Computed values

* vacuum-separated HfO$_2$ (100) slab containing 6 cation planes and constructed from the non-centrosymmetric orthorhombic structure (space group Pca2_1), polar axis c, 1×2 cell, bare, doped with 1 Ti for Hf per 51 Å² cell, dopants in the middle layers: r2SCAN+rVV10 (remark: not checked against measurements; the doped film is only metastable) mean effective coordination number (ECoN) of Ti 5.3, average Ti bond length 1.956 Å, average Bader effective charge of Ti 2.34 e, average change in bond vectors far from the dopants 0.04 Å